1. SnO2 glass, reaction Sn-O + NH3 → Sn-NH2 + H-O of one molecule with one Sn-O bond, site-averaged over 3 representative bonds: PBE0-D3(BJ) on r2SCAN+rVV10 geometries (remark: the same calculation in r2SCAN+rVV10 missed its lab check on reaction energies; a learned potential made the glass; the search is unsure in glasses with a metal; at some sites the attacked bond doesn't fully break; at some sites it includes a lasting rearrangement of the glass) ΔE_rxn (vs. free molecule + empty glass, negative = favourable) 1.72 eV
2. the reaction NH3* → NH2* + H* on Ir(111) precovered with 1.9 hfac per nm², 1.61 nm² cell, hfac: hexafluoroacetylacetonate: optB88-vdW//rev-vdW-DF2 (remark: not checked against measurements; the layer rearranges into a higher form than its reference, and a lower one may exist) surface reaction energy ΔE, each adsorbate in its own cell 0.53 eV